{"formula": "amorphous InGaZnO_x (In/Ga/Zn molar ratio 2/1/3)", "case": "metal atom (of those within 4 Å) whose 1s level changes most at interstitial H (charge +1)", "xc": "LAK ΔSCF on r2SCAN geometries", "remark": "not checked against measurements; a learned potential made the glass; without the cell's charged background, about 0.2 eV higher per unit of positive charge; some sites include a lasting rearrangement of the glass", "In 3d core-level shift (CLS) averaged over the 6 sites with 5 O as bonded neighbours and referenced to the mean In binding energy in the defect-free film [eV]": 0.29, "In 3d core-level shift (CLS) averaged over the 5 sites with 6 O as bonded neighbours and referenced to the mean In binding energy in the defect-free film [eV]": 0.04}
{"formula": "amorphous In-Zn oxide (In:Zn = 2:1)", "case": "In atom (neighbours O at 2.12, 2.13, 2.13 and 2.16 Å; H at 1.78 Å; nearest metal Zn at 3.03 Å; 1.78 Å from the defect) at an O vacancy holding one H (charge -1; as H on metal; the missing O was bonded to 3 In; nearest metals In at 1.9 Å, In at 2.0 Å, In at 2.7 Å, Zn at 3.0 Å and Zn at 3.1 Å)", "xc": "HSE06 ΔSCF on r2SCAN geometries", "remark": "not checked against measurements; a learned potential made the glass; it may ionize in a larger cell; metals trap two of the electrons, and in HSE06 such forms are almost never as stable as charge +1; without the cell's charged background, about 0.2 eV higher per unit of positive charge", "In 3d core-level binding energy shift relative to the In average in the defect-free film [eV]": 0.19}
{"formula": "In-terminated InP(001)/HfO2 heterostructure", "case": "In atom (bonded to 2 O at 2.06 to 2.32 Å and 2 P at 2.52 to 2.55 Å; 2.6 Å from the defect's centre; 0.8 Å into the InP from the interface) at interstitial H (charge +1; at the interface) in a stack", "xc": "PBEsol ΔSCF on HSE06 geometries", "remark": "atoms' shifts narrowly missed their lab check; one small model of the interface", "In 3d core-level shift (CLS) from the mean binding energy inside the InP in the absence of the defect [eV]": 0.29, "indium 3d chemical shift excluding final-state screening, referred to the average photoemission line inside the InP without the defect [eV]": 0.01, "In 3d CLS, final-state term (zero at the mean line inside defect-free InP) [eV]": 0.28}
{"formula": "amorphous InGaZnO_x (In/Ga/Zn molar ratio 5/1/6)", "case": "In atom (with a share of the trapped electrons; neighbours O at 2.06, 2.17, 2.35 and 2.48 Å; nearest metal In at 2.73 Å; 4.89 Å from the defect) at interstitial H (charge -1; as a hydroxyl; nearest metals Zn at 2.6 Å, In at 2.7 Å, Ga at 2.8 Å, Zn at 2.8 Å and In at 2.8 Å)", "xc": "LAK ΔSCF on r2SCAN geometries", "remark": "not checked against measurements; a learned potential made the glass; it may ionize in a larger cell; metals trap two of the electrons, and in HSE06 such forms are almost never as stable as charge +1; without the cell's charged background, about 0.2 eV higher per unit of positive charge", "In 3d core-level binding energy shift relative to the In average in the defect-free film [eV]": -0.55}
{"formula": "amorphous In-Zn oxide (In:Zn = 5:1)", "case": "In atom (neighbours O at 2.12, 2.15, 2.19, 2.20, 2.22 and 2.26 Å; nearest metal Zn at 2.89 Å), defect-free, quenched sample 7", "xc": "r2SCAN ΔSCF", "remark": "not checked against measurements; a learned potential made the glass", "In 3d core-level binding energy shift relative to the In average in the defect-free film [eV]": -0.31}
{"formula": "amorphous InGaZnO_x (In/Ga/Zn molar ratio 3/1/1)", "case": "In atom (neighbours O at 2.03, 2.24, 2.28, 2.33 and 2.33 Å; H at 1.86 Å; nearest metal Ga at 3.15 Å; 1.86 Å from the defect) at interstitial H (charge -1; as H on metal; nearest metals In at 1.9 Å, In at 1.9 Å, Ga at 3.2 Å, Ga at 3.3 Å and Ga at 3.3 Å)", "xc": "LAK ΔSCF on r2SCAN geometries", "remark": "not checked against measurements; a learned potential made the glass; usually not the lowest form at this charge; without the cell's charged background, about 0.2 eV higher per unit of positive charge", "In 3d core-level binding energy shift relative to the In average in the defect-free film [eV]": 0.01}
{"formula": "amorphous In-Ga-Zn oxide (In:Ga:Zn = 1:3:2)", "case": "In atom (neighbours O at 2.05, 2.09, 2.13, 2.15 and 2.15 Å; nearest metal Ga at 2.92 Å), defect-free, quenched sample 8", "xc": "LAK ΔSCF on r2SCAN geometries", "remark": "not checked against measurements; a learned potential made the glass", "In 3d core-level binding energy shift relative to the In average in the defect-free film [eV]": 0.14}
{"formula": "amorphous indium gallium oxide with an atomic In:Ga ratio of 1:1", "case": "In atom (with a share of the trapped electrons; neighbours O at 2.04, 2.17, 2.22 and 2.44 Å; nearest metal Ga at 2.79 Å; 1.78 Å from the defect) at an O vacancy with one H 4.3 Å away (charge -1; as H on metal; the missing O was bonded to 1 In and 2 Ga; the metals nearest to the vacant site are Ga at 1.6 Å, Ga at 1.7 Å, In at 1.8 Å, Ga at 2.7 Å and Ga at 4.2 Å)", "xc": "LAK ΔSCF on r2SCAN geometries", "remark": "not checked against measurements; a learned potential made the glass; metals trap two of the electrons, and in HSE06 such forms are almost never as stable as charge +1; without the cell's charged background, about 0.2 eV higher per unit of positive charge", "In 3d core-level binding energy shift relative to the In average in the defect-free film [eV]": -0.52}